Calculated properties

| Compound | Symmetry | Functional | Result |
|---|---|---|---|
| Hf2TiNiSi4 | #6 | DFT-r2SCAN | density of states N(E) averaged over approximately EF ± 0.2 eV 0.518 states/eV per atom |
| PbSiAs2 | #156 | DFT-PBE | density of states N(E) averaged over approximately EF ± 0.2 eV 0.342 states/eV per atom; Fermi velocity averaged over the Fermi surface 6.431 10⁵ m/s |